C₂H₅(ads) → CH₃(ads) + CH₂(ads) on Ni₂Al₃(101̄1) with Al termination
functional: optB88-vdW//rev-vdW-DF2
remark: not checked against measurements
reaction energy (each species adsorbed separately): -0.47 eV

reaction RhCp(CO)2* + O* → Rh(CO)2* + cyclo[CH(O)CHCHCHCH]* on Rh(100)
functional: RPBE//rev-vdW-DF2
remark: this method puts whole depositions too far uphill; an adsorbate's ring lies on the surface, and has nearly left its metal
reaction energy (each species adsorbed separately): -0.35 eV

the reaction SiHC(CH3)(NCH3)2* → SiC(CH3)(NCH3)2* + H* on Ni(111)
functional: r2SCAN+rVV10//rev-vdW-DF2
remark: not checked against measurements
reaction energy (each species adsorbed separately): 0.11 eV

H-covered Ge(110) surface, apart from the reacting sites, reaction SnCl3* + H* → SnCl2* + HCl(g) (elimination from an adsorbed fragment; the group's Cl leaves with the other site's H) at two bonded surface atoms (Ge-SnCl3 and Ge-H), periodic surface cell, 1.36 nm²
functional: rev-vdW-DF2//r2SCAN+rVV10
remark: not checked against measurements
reaction energy (to the separated products, at the best site found): 0.78 eV

reaction SiH3CH3* → CH3* + SiH3* on Si-terminated IrSi(011) (axes b < a < c) precovered with 8.9 CH3 per nm², cell cross-section 1.57 nm^2
functional: r2SCAN+rVV10//rev-vdW-DF2
remark: not checked against measurements; the layer rearranges into a lower form than its reference; the layer has a lower arrangement that the search missed
reaction energy (each species adsorbed separately): -0.10 eV

a-SiO₂ surface, OH coverage 4.1 nm⁻², reaction O-H* + O-Ni(acac)* → (O)2Ni* + Hacac (later ligand exchange; following O-H* + Ni(acac)2 → O-Ni(acac)* + Hacac; the grafted Ni is bonded to one O, one OH and one Si of the surface), periodic surface cell, 1.45 nm²
functional: r2SCAN+rVV10
remark: not checked against measurements; a second program differs on some of this step's energies; a structure isn't fully relaxed; one patch of a glass that a learned potential made
reaction energy (to the adsorbed products, before desorption): 0.80 eV

scission of surface-bound Hf(NH₂)F into surface-bound HfF and NH₂ on the Hf/N termination of HfN(100)
functional: r2SCAN+rVV10//rev-vdW-DF2
remark: this method puts whole depositions too far uphill
reaction energy (each species adsorbed separately): 1.36 eV

CH₃CH₂OH(ads) → CH₃CH₂O(ads) + H(ads) on Ru(0001) at a CO precoverage of 9.8 nm⁻², cell cross-section 1.02 nm^2
functional: rev-vdW-DF2
remark: not checked against measurements
reaction energy (each species adsorbed separately): -0.33 eV